α-cristobalite SiO2(101) with 2.4 OSiMe3 and 2.4 OH per nm², band of the O-H stretch of OH bonded to Si (one mode per cell) at the reacting site before the step O-H* + SiMe3(NMe2) → O-SiMe3* + HNMe2, 1.6 nm² cell by GGA-PBEsol (remark: not checked against measurements; one of several forms of this termination; rough, from few k-points) -> infrared intensity per cell, sum of the two in-plane polarizations 150 km/mol